Simulation summary

Within r²SCAN, a vanadium-for-Sr substitution in cubic strontium titanate is found to have a distance from the V atom to its nearest neighbour, O (charge +3) of 1.75 Å, a displacement of the V atom from the lattice site (charge +3) of 0.98 Å, a distance from the V atom to its nearest neighbour, O (charge +2) of 1.78 Å, a displacement of the V atom from the lattice site (charge +2) of 1.07 Å, a distance from the V atom to its nearest neighbour, O (charge +1) of 1.98 Å and a displacement of the V atom from the lattice site (charge +1) of 0.92 Å.
Within DD-RSH-CAM, vanadium (V, which isn't a vacancy) on Mg's site in MgAl2O4 spinel in Fd-3m is found to have a distance from the V atom to its nearest neighbour, O (charge +3) of 1.69 Å, a displacement of the V atom from the lattice site (charge +3) of 0.01 Å, a distance from the V atom to its nearest neighbour, O (charge +2) of 1.78 Å, a displacement of the V atom from the lattice site (charge +2) of 0.00 Å, a distance from the V atom to its nearest neighbour, O (charge +1) of 1.90 Å and a displacement of the V atom from the lattice site (charge +1) of 0.00 Å.
A vanadium-for-Al substitution in YAG (YAG) in Ia-3d (on the 16a site with 6 O neighbours at a mean 1.92 Å) was studied in HSE06, where its distance from the V atom to its nearest neighbour, O (charge -1) equals 2.10 Å and its displacement of the V atom from the lattice site (charge -1) equals 0.00 Å.
Vanadium (V, which isn't a vacancy) on Li's site in ferroelectric LiNbO3 in R3c was studied in DD-RSH-CAM, where its distance from the V atom to its nearest neighbour, O (charge +4) equals 1.73 Å, its displacement of the V atom from the lattice site (charge +4) equals 0.09 Å, its distance from the V atom to its nearest neighbour, O (charge +3) equals 1.76 Å, its displacement of the V atom from the lattice site (charge +3) equals 0.18 Å, its distance from the V atom to its nearest neighbour, O (charge +2) equals 2.01 Å and its displacement of the V atom from the lattice site (charge +2) equals 0.14 Å.